Calculated properties

According to SevenNet-0+D3(BJ) (machine-learned potential), TiSnS₄ (titanium tin sulfide) (P-3m1, No. 164) ((0001) plane strained biaxially by -0.8%) has a mean atomic volume of 20.0 Å³ per atom. At the PBE level, Ba₂MoO₈RuSr₂ (Amm2, No. 38) shows a mean atomic volume of 14.9 Å³ per atom.